DFT results

When the reaction Al(EtCp)(CH3)2* → Al(CH3)2* + (EtCp)* on Al/Ru-terminated RuAl(110) is calculated with rev-vdW-DF2 (remark: this method puts whole depositions too far uphill; an adsorbate's ring lies on the surface, and has nearly left its metal), the ΔEr (each adsorbed species calculated separately) is -0.34 eV.
When the elementary step CH3CH2OH* → CH3CH2O* + H* on PF3-covered Mo(110) with 3.6 preadsorbed PF3 per nm² (1.12 nm² cell) is calculated with optB88-vdW//rev-vdW-DF2 (remark: not checked against measurements), the ΔEr (each adsorbed species calculated separately) is -1.33 eV.
We ran HSE06-D3(BJ)//r2SCAN+rVV10 on the etch step (*Ge)GeF3 → *GeF + GeF2(g) (GeF2 leaving; once the site has reacted with 2 HF) on Ge(110), with one H on each top Ge atom (1.36 nm² cell) (remark: r2SCAN+rVV10 missed its lab check on desorption; may include the relief of strain in an etched pit) and found that its energy of reaction to form the isolated products is 0.36 eV.
When *CH3CCH2N(CH3)CH3 → *N(CH3)2 + *CH3CCH2 on the Al-terminated (100) facet of NiAl is calculated with r2SCAN+rVV10//rev-vdW-DF2 (remark: not checked against measurements), the ΔEr (each adsorbed species calculated separately) is -0.73 eV.
We ran rev-vdW-DF2//r2SCAN+rVV10 on the reaction BCl2* → BCl* + Cl* (decomposition of an adsorbed fragment; the group's Cl moves to a surface Si atom that is two bonds from its site, and its B atom bonds to a surface Ge atom that is two bonds from its site) at the two atoms of one dimer (Si-BCl2 and Si-Cl) on otherwise clean Si0.5Ge0.5(001)-2×1, strained to the lattice of Si (−2.0%) (2.36 nm² cell) (remark: not checked against measurements; one random arrangement of the alloy) and found that its reaction energy for forming the product at the most favorable site found is 0.07 eV.
When the etch step *RuO + *Cl → RuOCl(g) (the Ru is an adatom, and takes Cl from the terrace) on Ru(10-10) with a terrace Cl density of 1.1 per nm² (0.92 nm² cell) is calculated with rev-vdW-DF2//r2SCAN+rVV10 (remark: not checked against measurements; its electronic state is in doubt; r2SCAN+rVV10's magnetism here may be an artefact; the open-shell product is less sure), the overall reaction energy to the desorbed products is 6.61 eV, the energy of the desorbed gaseous product relative to its adsorbed state is 6.61 eV and the desorption energy of the gaseous product from its lowest adsorbed form found is 7.01 eV.
When the reaction N-H* + N-Ta(NH2)4* → (N)2Ta(NH2)3* + NH3 (condensation; following N-H* + TaCl5 → N-TaCl4* + HCl and then N-TaCl4* + NH3 → N-TaCl3(NH2)* + HCl and then N-TaCl3(NH2)* + NH3 → N-TaCl2(NH2)2* + HCl and then N-TaCl2(NH2)2* + NH3 → N-TaCl(NH2)3* + HCl and then N-TaCl(NH2)3* + NH3 → N-Ta(NH2)4* + HCl; the grafted Ta is bonded to one NH of the surface) on β-Si3N4(0001) functionalized with 6.0 NH2 and 6.0 NH per square nanometer (1.50 nm² cell) is calculated with HSE06-D3(BJ)//r2SCAN+rVV10 (remark: not checked against measurements; may be largely strain), the reaction energy ΔE with the products at infinite separation is 0.76 eV, the energy change to the adsorbed products, before desorption is 0.60 eV and the energy change on desorption of the product molecule (adsorbed → gas) is 0.17 eV.
We ran HSE06-D3(BJ)//r2SCAN+rVV10 on the etch step (*O)SiF3 + HF(g) + NH3(g) → *OH + NH3(g) + SiF4(g) (HF breaking the last Si-O back bond, with NH3 as the proton's relay; once the site has reacted with 1 HF) on amorphous SiO2 surface with an OH density of 4.1 nm⁻² (at a site where one Si atom starts bonded to F at 1.56, F at 1.57, F at 1.57, O at 1.59 Å, 1.45 nm² cell) (remark: not checked against measurements; one patch of a glass that a learned potential made; one site of one small amorphous model; the surface is metastable, as it has a lower form) and found that its reaction energy from the separated reactants to the separated products is 0.05 eV and its E_rxn at the best site found, isolated reactants to isolated products is -0.12 eV.
We ran r2SCAN on r2SCAN+rVV10 geometries on the reaction Si-Si + H2 → Si-H + H-Si of one molecule with one Si-Si bond in a-SiOₓ (x = 1.5, Si44O66 model) (at one 2.36 Å bond picked for a low transition state and for a low product, with the attacked Si bonded to 2 O and 2 Si, and the leaving Si to 2 O and 2 Si at angles of 100°, 101° and 108° to the bond) (remark: the same calculation in r2SCAN+rVV10 missed its lab check on reaction energies; the glass is a bond-switching model) and found that its product-state energy with the free molecule plus empty glass as the zero of energy (negative = more stable) is -0.71 eV.
When *CHCHCCHCHCHO → *CHCHCCHCHCO + *H over Rh(100) is calculated with rev-vdW-DF2 (remark: not checked against measurements), the ΔEr (each adsorbed species calculated separately) is -0.43 eV.
When the reaction ZrCp2Cl2* + Si* → ZrCp2Cl* + SiCl* on Si-terminated ZrSi2(021) (axes c < a < b) is calculated with rev-vdW-DF2 (remark: this method puts whole depositions too far uphill), the ΔEr (each adsorbed species calculated separately) is 0.03 eV.
When the reaction Si3H8* → SiH3SiH2SiH2* + H* on Si-terminated MnP-type RhSi(011) (axes b < a < c) precovered with 4.4 CH2CHCH2 per nm² (1.58 nm² cell) is calculated with RPBE//rev-vdW-DF2 (remark: not checked against measurements; a bond is so stretched that an adsorbate may be little more than its pieces; the layer rearranges into a higher form than its reference, and a lower one may exist), the ΔEr (each adsorbed species calculated separately) is -0.39 eV.
When the reaction Si-O + HCl → Si-Cl + H-O of one molecule with one Si-O bond in amorphous-phase HfSiO4 (at one 1.62 Å bond picked as typical, with the attacked Si bonded to 4 O, and the leaving O to 2 Si at an angle of 138° to the bond) is calculated with r2SCAN+rVV10 (remark: this method missed its lab check on reaction energies; a learned potential made the glass; other bonds change too; the search is unsure in glasses with a metal; the attacked bond doesn't fully break), the product-state energy with the free molecule plus empty glass as the zero of energy (negative = more stable) is 1.41 eV.
When the ligand transfer F* + TiCl4 → Cl* + TiFCl3, which hands Cl to a top Ga atom (originally bonded to 3 F and 2 O; already with 1 Cl in place of as many F) on fluorinated β-Ga2O3(010) with 11.6 F/nm² (1.37 nm² cell) is calculated with rev-vdW-DF2//r2SCAN+rVV10 (remark: not checked against measurements; the ligand ends on another atom; the surface is metastable, as it has a lower form), the reaction energy from the most strongly bound state found to the separated products is 1.03 eV.
When the reaction TiCp2* → Ti(cyclo[CCHCHCHCH])(Cp)* + H* on Si-terminated C49-TiSi2(021) (axes a < c < b) is calculated with RPBE//rev-vdW-DF2 (remark: this method puts whole depositions too far uphill; the surface itself rearranges), the ΔEr (each adsorbed species calculated separately) is -0.92 eV.
When the reaction N2H4 → NHNH2* + H* (dissociative adsorption) on bare monoclinic WO3(001) (1.08 nm² cell) is calculated with rev-vdW-DF2//r2SCAN+rVV10 (remark: not checked against measurements; a structure isn't fully relaxed; charge probably enters the slab's conduction band, so it's sensitive to the k-mesh and method; its electronic state is in doubt), the ΔE_rxn from the separated reactants to the product, at the most favourable site found is -0.78 eV.